Sc₂Co₂GeSi [No. 99] / MACE-MPA-0 (machine-learned potential) / Voigt–Reuss–Hill shear modulus 57.66 GPa / Young's modulus (Voigt–Reuss–Hill average) 145.7 GPa / C11 178.4 GPa / C12 56.31 GPa / C13 77.43 GPa / C33 144.2 GPa
CaY₂As₂ [No. 127], (101)-oriented surface, 10.5 Å thick film / PET-OMAD-S (machine-learned potential) / surface formation energy 1.2 J m-2
In₂Al₅AsSb₆ [No. 44] / LDA / theoretical largest eigenvalue gap in the neighborhood of the Fermi level 0.523 eV / theoretical energy of the lowest unoccupied state relative to the highest occupied state 0.523 eV
NbMo₂Se₂Te₄ [No. 156], iodine atom occupying a tellurium lattice site (site 3 of 4), site fraction 1/16 / LDA (remark: doubtful: it includes the strain energy of another functional's geometry) / ΔE_sub 0.0 eV